Formula, Symmetry, Case, Functional, Remark, Result
cubic Laves phase Co2Ta, -, -, SevenNet-l3i5 (machine-learned potential), -, Hill shear modulus 78.79 GPa; Young's modulus (Voigt–Reuss–Hill average) 214.8 GPa; second-order elastic constant C11 339.8 GPa; second-order elastic constant C12 222.2 GPa; second-order elastic constant C44 95.85 GPa; polycrystalline Poisson's ratio ν (Hill average) 0.363
silicon(IV) selenide (SiSe2), P-3m1, -, LDA, -, Hill shear modulus 28.74 GPa; Young's modulus (Voigt–Reuss–Hill average) 70.38 GPa; energy relative to the I-42d phase 18.35 meV atom⁻¹; polycrystalline Poisson's ratio ν (Hill average) 0.224
Sr2NiSO6, I4/m, -, SevenNet-0+D3(BJ) (machine-learned potential), doubtful, "Hill shear modulus 81.59 GPa; Young's modulus (Voigt–Reuss–Hill average) 205.8 GPa; polycrystalline Poisson's ratio ν (Hill average) 0.261; isotropic aggregate V_P 6.752 km/s; speed of sound (shear waves, polycrystal) 3.839 km/s; Debye temperature from elastic constants 573.8 K"
NiFr2H4, I4/mmm, -, GGA-PBEsol, -, Hill shear modulus 5.07 GPa; Young's modulus (Voigt–Reuss–Hill average) 13.49 GPa; second-order elastic constant C11 16.11 GPa; second-order elastic constant C12 11.07 GPa; second-order elastic constant C13 9.99 GPa
In5P3Sb2, Imm2, -, PET-MAD-S 1.6 (machine-learned potential), -, "Hill shear modulus 26.02 GPa; Young's modulus (Voigt–Reuss–Hill average) 67.31 GPa; polycrystalline Poisson's ratio ν (Hill average) 0.293; H_V (empirical estimate) 3.930 GPa; isotropic aggregate V_P 4.134 km/s; speed of sound (shear waves, polycrystal) 2.236 km/s"
Fe3Ta, Fm-3m, -, EAM (force field), -, "Hill shear modulus 71.19 GPa; Young's modulus (Voigt–Reuss–Hill average) 192.7 GPa; largest normal-mode wavenumber at the simulation cell's Brillouin-zone center 315.9 cm^-1; polycrystalline Poisson's ratio ν (Hill average) 0.353; isotropic aggregate V_P 5.120 km/s; speed of sound (shear waves, polycrystal) 2.438 km/s"
Ag2Ca3AsP3, Cm, -, PET-OMAD-S (machine-learned potential), -, "Hill shear modulus 29.05 GPa; Young's modulus (Voigt–Reuss–Hill average) 74.93 GPa; polycrystalline Poisson's ratio ν (Hill average) 0.290; isotropic aggregate V_P 4.691 km/s; speed of sound (shear waves, polycrystal) 2.552 km/s; Debye temperature from elastic constants 308.0 K"
Hf2Au4Se5S, Pm, -, PET-OMat-S (machine-learned potential), -, "Hill shear modulus 10.05 GPa; Young's modulus (Voigt–Reuss–Hill average) 25.33 GPa; polycrystalline Poisson's ratio ν (Hill average) 0.260; isotropic aggregate V_P 1.922 km/s; speed of sound (shear waves, polycrystal) 1.094 km/s; Debye temperature from elastic constants 122.3 K"
silver thioaluminate (AgAlS2), P42/m, -, PET-MAD-S 1.6 (machine-learned potential), -, Hill shear modulus 6.17 GPa; Young's modulus (Voigt–Reuss–Hill average) 15.34 GPa; second-order elastic constant C11 17.10 GPa; second-order elastic constant C12 -0.35 GPa; second-order elastic constant C13 3.93 GPa; second-order elastic constant C33 57.37 GPa
Sr6SiGeO2, P4/mmm, -, r²SCAN, -, Hill shear modulus 41.90 GPa; Young's modulus (Voigt–Reuss–Hill average) 99.11 GPa; second-order elastic constant C11 112.0 GPa; second-order elastic constant C12 22.20 GPa; second-order elastic constant C13 22.14 GPa; second-order elastic constant C33 111.8 GPa
In2TeSe, P3m1, P3m1 order with 17% unlike pairs, PET-MAD-S 1.6+D3(BJ) (machine-learned potential), -, Hill shear modulus 14.90 GPa; Young's modulus (Voigt–Reuss–Hill average) 37.76 GPa; largest normal-mode wavenumber at the simulation cell's Brillouin-zone center 219.3 cm^-1; total energy with respect to the P-6m2 configuration with 33% unlike-atom pairs 3.227 meV atom⁻¹; polycrystalline Poisson's ratio ν (Hill average) 0.267
BaSrCl4, P4/mmm, -, r²SCAN, -, Hill shear modulus 13.72 GPa; Young's modulus (Voigt–Reuss–Hill average) 36.39 GPa; second-order elastic constant C11 52.33 GPa; second-order elastic constant C12 31.17 GPa; second-order elastic constant C13 20.79 GPa
Pt4FePd3, P4/mmm, cell parameters taken from Mn3FePt4, PET-OMat-S (machine-learned potential), -, Hill shear modulus 56.39 GPa; Young's modulus (Voigt–Reuss–Hill average) 145.4 GPa; second-order elastic constant C11 154.8 GPa; second-order elastic constant C12 61.89 GPa; second-order elastic constant C13 122.6 GPa; second-order elastic constant C33 198.4 GPa
SnNa2MgTe4, I-4, -, PET-OMat-S (machine-learned potential), doubtful: it relaxed to a cell whose proportions differ from the given one's by over 8%, Hill shear modulus 6.08 GPa; Young's modulus (Voigt–Reuss–Hill average) 16.55 GPa; second-order elastic constant C11 30.95 GPa; second-order elastic constant C12 18.22 GPa; second-order elastic constant C13 17.25 GPa; second-order elastic constant C33 19.06 GPa
ScYCO, R-3m, -, GGA-PBEsol, -, Hill shear modulus 71.59 GPa; Young's modulus (Voigt–Reuss–Hill average) 183.8 GPa; second-order elastic constant C11 243.9 GPa; second-order elastic constant C12 77.14 GPa; second-order elastic constant C13 96.50 GPa
Cs5AuO2Se, P4/mmm, -, GGA-PBEsol, -, Hill shear modulus 8.25 GPa; Young's modulus (Voigt–Reuss–Hill average) 21.97 GPa; second-order elastic constant C11 37.74 GPa; second-order elastic constant C12 8.52 GPa; second-order elastic constant C13 13.89 GPa